First-principles data

At the DFT-r2SCAN level, the (311) surface of La2FePd6 (Fm-3m) shows a γ_surf of 1.4 J/m^2.
According to DFT-r2SCAN, NaBa2OsO6 (Fm-3m) has a formation energy from the elements of -2.2 eV/atom.
At the r2SCAN+D4 level, orthorhombic Hf2Te11 (Amm2) shows a crystal density of 6.35 g/cm3, a formation energy ΔE_cp relative to the most competing phases of 23 meV atom⁻¹ and a DOS at E_F of 0.07 per eV per atom.
At the DFT-HSE06 level, monoclinic Ca2HfO6Si (P21/c) shows a calculated min. direct gap of 6.72 eV and a calculated E_g (with SOC) of 6.59 eV.
According to r2SCAN+rVV10, orthorhombic Rh2Se3 (Pbcn) has a shear elastic modulus of 69 GPa and an elastic modulus of 177 GPa.
At the HSE06 with spin-orbit coupling where it matters, over all directions level, tetragonal ordered Mg0.8Zn0.2O (I4/mmm) shows an electron effective mass m* of 0.38 mₑ.
According to DFT-PBEsol, orthorhombic ordered Ta0.5Nb0.5B (Amm2) has a formation energy from the elements of -0.9 eV/atom.
According to rev-vdW-DF2, tetragonal AgS4Y (P4/nbm) has a total magnetic moment per atom of 0.0 μB/atom.
According to DFT-r2SCAN, the (001) surface of Ta2O5 (C2/m) has an IP of 8.9 eV.
At the DFT-r2SCAN level, trigonal N8Sb3Sc9 (P3m1) shows a V/N of 16 Å³/atom.
At the DFT-r2SCAN level, CsSiAsTe (C2/c) shows a V/N of 35 Å³/atom.
According to r2SCAN, against HSE06's band edges, interstitial gold (Au_i) in monoclinic ordered Ga0.5Al1.5O3 (P21/c) has a defect donor level below the conduction band edge of 1.27 eV, a depth of the defect's deepest level from the nearer band edge of 1.27 eV and an acceptor CTL w.r.t. VBM of 4.49 eV.
At the r2SCAN+rVV10 level, tetragonal Mg17Rb2Te18 (P-4m2) shows a V/N of 34 Å³/atom.
According to DFT-r2SCAN, ScTiN2 (P63/mmc) has a total magnetic moment per atom of 0.0 μB/atom.
According to DFT-r2SCAN, orthorhombic FeMn2PbRh4 (Pmmn) has a formation energy from the elements of -0.3 eV/atom.
According to scattering in proportion to the density of states in r2SCAN with spin-orbit coupling, triclinic As2OsSe (P1) (temperature: 300, doping: 20) has a Seebeck coefficient at 300 K and an electron concentration of 10²⁰ cm⁻³ with a scattering rate proportional to the density of states of -22 uV/K and a p-type Seebeck coefficient S (10²⁰ cm⁻³, 300 K, DOS-proportional scattering) of 29 uV/K.
At the DFT-r2SCAN level, monoclinic Mg2O8Te3 (C2/c) shows a bulk modulus B_0 of 50 GPa.
According to DFT-r2SCAN, rhombohedral Ba4Ce3HfO12(21-31) surface (R-3c) has a γ_surf of 1.0 J/m^2.
At the DFT-HSE06 level, orthorhombic AlCl2O6ScSr4 (Pmma) shows a calculated min. direct gap of 5.46 eV.
At the DFT-HSE06 level, orthorhombic In2N4SnZn (Pmn21) shows a calculated min. direct gap of 1.02 eV and a calculated E_g (with SOC) of 1.02 eV.
At the DFT-r2SCAN level, orthorhombic MoNi14Si (Pmmm) shows a formation energy from the elements of 0.0 eV/atom.
At the r2SCAN+rVV10 level, trigonal AgPt2Se3(0001) surface (P-3m1) shows a γ_surf of 0.4 J/m^2.
According to DFT-HSE06, orthorhombic BaCH4 (Pnma) has a calculated min. direct gap of 3.69 eV.
At the DFT-r2SCAN level, cubic N16Ti13 (I-43m) shows a formation energy from the elements of -1.7 eV/atom.
According to DFT-r2SCAN, tetragonal LuNi8Pd10ScTi4(001) surface (P4mm) (spin-paired calculation) has a γ_surf of 1.8 J/m^2.
At the r2SCAN+rVV10 level, rhombohedral N16Na3Ta3W8 (R-3m) shows a formation energy from the elements of -0.7 eV/atom.
According to DFT-r2SCAN, monoclinic Ca2MgMoO6 (P21/c) has a crystal density of 4.28 g/cm3, a formation energy ΔE_cp relative to the most competing phases of 0 meV atom⁻¹ and a cohesive energy (E_coh) of 5.75 eV/atom.
According to DFT-HSE06, cubic GaHoO3 (Ia-3) (remark: 4f levels left out) has a calculated min. direct gap of 5.25 eV.
According to DFT-r2SCAN, orthorhombic As3LuZr2 (Fmmm) has a total magnetic moment per atom of 0.0 μB/atom.
At the DD-RSH-CAM with spin-orbit coupling level, kyawthuite (BiSbO4) (C2/c) shows a calculated bandgap of 4.9 eV.
At the DD-r2SCANH with spin-orbit coupling level, rhombohedral ordered Ge0.1Si0.9 (R3m) shows a calculated bandgap of 1.0 eV.
At the r2SCAN+rVV10 level, trigonal O7ReSbZn (P-3) shows a bulk modulus B_0 of 60 GPa.